First-principles data

Q: What does r²SCAN give for a Zn atom (bonded to 4 O; 3.61 Å from the defect) at interstitial H (charge -1; as a hydroxyl; nearest metals Zn at 2.3 Å, Zn at 2.5 Å, Zn at 2.6 Å, Zn at 2.6 Å and Ga at 2.8 Å) in a-GaZnO (Ga:Zn = 1:1) (remark: such values missed their lab check; a learned potential made the glass; metals trap two of the electrons)?
A: The C_Q (e²qQ/h) of ⁶⁷Zn is 20.3 MHz and the η (EFG) is 0.24.

Task: estimate the LAK on r2SCAN geometries result for a Zn atom (bonded to 5 O at 1.99 to 2.14 Å) in a-InZnO (In:Zn = 1:5) (pristine, quenched model 4) (remark: such values missed their lab check; a learned potential made the glass).
Answer: C_Q (e²qQ/h) of ⁶⁷Zn -9.2 MHz

Q: What does LAK on r2SCAN geometries give for a Zn atom (bonded to 3 O at 1.81 to 2.04 Å) in a-GaZnO (Ga:Zn = 1:5) (pristine, quenched model 7) (remark: such values missed their lab check; a learned potential made the glass)?
A: The C_Q (e²qQ/h) of ⁶⁷Zn is 48.8 MHz.

Q: What does LAK on r2SCAN geometries give for a Zn atom (bonded to 4 O; 3.74 Å from the defect) at interstitial H (charge -1; as H on metal; nearest metals Zn at 1.6 Å, Zn at 2.4 Å, Zn at 2.4 Å, Zn at 2.7 Å and Zn at 3.2 Å) in a-InZnO (In:Zn = 1:3) (remark: such values missed their lab check; a learned potential made the glass; usually not the lowest form at this charge; includes a lasting rearrangement of the glass)?
A: The C_Q (e²qQ/h) of ⁶⁷Zn is -13.8 MHz.

Task: estimate the LAK on r2SCAN geometries result for a Zn atom (bonded to 4 O; 3.34 Å from the defect) at an O vacancy (charge 0; the missing O was bonded to 1 Ga and 2 Zn; nearest metals Zn at 1.6 Å, Zn at 1.6 Å, Ga at 1.6 Å, Zn at 3.3 Å and Zn at 3.4 Å) in a-GaZnO (Ga:Zn = 1:2) (remark: such values missed their lab check; a learned potential made the glass).
Answer: C_Q (e²qQ/h) of ⁶⁷Zn 15.5 MHz

Q: What does HSE06 on r2SCAN geometries give for a Zn atom (bonded to 4 O; 3.22 Å from the defect) at an O vacancy (charge 0; the missing O was bonded to 3 Zn; nearest metals Zn at 1.5 Å, Zn at 1.7 Å, Zn at 1.7 Å, Zn at 2.9 Å and Zn at 3.2 Å) in a-InZnO (In:Zn = 1:2) (remark: such values missed their lab check; a learned potential made the glass)?
A: The C_Q (e²qQ/h) of ⁶⁷Zn is 31.3 MHz.

Task: estimate the r²SCAN result for a Zn atom (bonded to 4 O; 2.67 Å from the defect) at an O vacancy holding two H (charge 0; as two H on metals; the missing O was bonded to 3 In and 1 Zn; nearest metals In at 2.0 Å, Zn at 2.3 Å, In at 2.5 Å, In at 2.5 Å and Zn at 2.6 Å) in a-In–Ga–Zn–O with cation ratio In:Ga:Zn = 2:1:3 (remark: such values missed their lab check; a learned potential made the glass; the sign means little, as η is near 1).
Answer: C_Q (e²qQ/h) of ⁶⁷Zn 26.3 MHz and η (EFG) 0.90